We ran RPBE on r2SCAN geometries on Cu migration by the vacancy mechanism in MoC in P-6m2 (on C's site, paired with a vacancy of C) (remark: the same calculation in r2SCAN missed its lab check) and found that its diffusion activation energy at constant vacancy concentration is 1.43 eV.
We ran optB86b-vdW on r2SCAN geometries on aluminum diffusion via vacancies in tantalum carbide (Ta2C) in P-3m1 (replacing tantalum, with a tantalum-site vacancy as its partner) (remark: the same calculation in r2SCAN missed its lab check) and found that its diffusion activation energy at constant vacancy concentration is 2.71 eV.
We ran DFT-r2SCAN on silicon diffusion via vacancies in molybdenum nitride (Mo2N) in I41/amd (replacing molybdenum, with a molybdenum-site vacancy as its partner) (remark: this method missed its lab check; the host's order may not be its lowest; the perfect host can distort, which makes this less sure; may not be converged with the cell's size) and found that its diffusion activation energy at constant vacancy concentration is 2.23 eV.
When copper diffusion via vacancies in titanium aluminum nitride (Ti2AlN) in P63/mmc (replacing aluminum, with an aluminum-site vacancy as its partner) is calculated with PBEsol on r2SCAN geometries (remark: the same calculation in r2SCAN missed its lab check), the diffusion activation energy at constant vacancy concentration is 0.86 eV.
We ran RPBE on r2SCAN geometries on Ag migration by the vacancy mechanism in WSi2 in I4/mmm (on W's site, paired with a vacancy of W) (remark: the same calculation in r2SCAN missed its lab check; may not be converged with the cell's size; an upper bound) and found that its diffusion activation energy at constant vacancy concentration is 6.22 eV.
We ran DFT-r2SCAN on zinc diffusion via vacancies in titanium carbide (TiC) in Fm-3m (replacing carbon, with a carbon-site vacancy as its partner) (remark: this method missed its lab check) and found that its diffusion activation energy at constant vacancy concentration is 2.76 eV.
When Cu migration by the vacancy mechanism in Ti2CN in I41/amd (an ordered alloy, on Ti's site, paired with a vacancy of Ti) is calculated with PBEsol on r2SCAN geometries (remark: the same calculation in r2SCAN missed its lab check), the diffusion activation energy at constant vacancy concentration is 3.56 eV.
We ran PBEsol on r2SCAN geometries on ruthenium diffusion via vacancies in niobium nitride (NbN) in P-6m2 (replacing niobium, with a niobium-site vacancy as its partner) (remark: the same calculation in r2SCAN missed its lab check) and found that its diffusion activation energy at constant vacancy concentration is 2.23 eV.
When cobalt diffusion via vacancies in zirconium boride (ZrB2) in P6/mmm (replacing zirconium, with a zirconium-site vacancy as its partner) is calculated with DFT-r2SCAN (remark: this method missed its lab check; may not be converged with the cell's size; an upper bound; a lower path may be missing), the diffusion activation energy at constant vacancy concentration is 4.33 eV.
We ran optB86b-vdW on r2SCAN geometries on In migration by the vacancy mechanism in TiSi2 in Fddd (on Si's site, paired with a vacancy of Si, axes a < b < c) (remark: the same calculation in r2SCAN missed its lab check) and found that its diffusion activation energy at constant vacancy concentration is 0.42 eV.
When nickel diffusion via vacancies in tantalum nitride (Ta2N) in P-31m (replacing tantalum, with a tantalum-site vacancy as its partner) is calculated with DFT-r2SCAN (remark: this method missed its lab check), the diffusion activation energy at constant vacancy concentration is 2.94 eV.
We ran DFT-r2SCAN on aluminum diffusion via vacancies in tantalum boride (TaB2) in P6/mmm (replacing tantalum, with a tantalum-site vacancy as its partner) (remark: this method missed its lab check; the ideal crystal is unstable in this method) and found that its diffusion activation energy at constant vacancy concentration is 5.14 eV.